With r²SCAN+rVV10 with HSE06 band edges, we obtain for C2/c PrNbO4(110) on C2/c BiVO4(110), fit 3 (remark: 4f levels left out) a VBM of PrNbO4 relative to BiVO4 of -0.933 eV and a CBM of PrNbO4 relative to BiVO4 of 1.17 eV.
With r²SCAN+rVV10 with HSE06 band edges, we obtain for a cubic Sc2O3 (110)/cubic In2O3 (110) heterostructure a VBM of Sc2O3 relative to In2O3 of -0.217 eV and a CBM of Sc2O3 relative to In2O3 of 2.87 eV.
With r²SCAN+rVV10 with HSE06 band edges, we obtain for an orthorhombic LaScO3 (001)/cubic SrTiO3 (110) heterostructure, lattice match 2 a VBM of LaScO3 relative to SrTiO3 of -0.0197 eV and a CBM of LaScO3 relative to SrTiO3 of 2.48 eV.
Calculations on a rhombohedral ScBO3 (10-14)/rhombohedral BaGeF6 (01-12) heterostructure with r²SCAN+rVV10 with HSE06 band edges yield a VBM of ScBO3 relative to BaGeF6 of 2.56 eV and a CBM of ScBO3 relative to BaGeF6 of 0.320 eV.
Calculations on an anti-PbCl2-type Cs2S (001)/cubic CdS (100) heterostructure with r²SCAN+rVV10 with HSE06 band edges yield a VBM of Cs2S relative to CdS of 1.78 eV and a CBM of Cs2S relative to CdS of 2.88 eV.
With r²SCAN+rVV10 with HSE06 band edges, we obtain for a pyrite-type RuSe2 (100)/rock-salt MgO (100) heterostructure a VBM of RuSe2 relative to MgO of 0.728 eV and a CBM of RuSe2 relative to MgO of -4.74 eV.
Calculations on a monoclinic Cu2SiSe3 (010)/cubic Si (110) heterostructure with r²SCAN+rVV10 with HSE06 band edges yield a VBM of Cu2SiSe3 relative to Si of -0.0388 eV and a CBM of Cu2SiSe3 relative to Si of 0.259 eV.
Calculations on a tetragonal MgH2 (110)/tetragonal CuInSe2 (101) heterostructure with r²SCAN+rVV10 with HSE06 band edges yield a VBM of MgH2 relative to CuInSe2 of -2.33 eV and a CBM of MgH2 relative to CuInSe2 of 1.81 eV.
Calculations on P-4m2 AlInAs2(100) [zincblende (110)] on P21/c Ba3As14(010) with r²SCAN+rVV10 with HSE06 band edges yield a VBM of AlInAs2 relative to Ba3As14 of 0.0606 eV and a CBM of AlInAs2 relative to Ba3As14 of -0.300 eV.
With r²SCAN+rVV10 with HSE06 band edges, we obtain for a zinc-blende ZnTe (110)/rhombohedral LaAlO3 (11-20) heterostructure a VBM of ZnTe relative to LaAlO3 of 3.06 eV and a CBM of ZnTe relative to LaAlO3 of -0.147 eV.
With r²SCAN+rVV10 with HSE06 band edges, we obtain for a tetragonal Ba4Sb2O (001)/tetragonal Cu2HgSiTe4 (001) heterostructure a VBM of Ba4Sb2O relative to Cu2HgSiTe4 of -0.0481 eV and a CBM of Ba4Sb2O relative to Cu2HgSiTe4 of 0.214 eV.
With r²SCAN+rVV10 with HSE06 band edges, we obtain for a tetragonal HgI2 (001)/cubic BaSnO3 (100) heterostructure a VBM of HgI2 relative to BaSnO3 of -0.00508 eV and a CBM of HgI2 relative to BaSnO3 of -0.820 eV.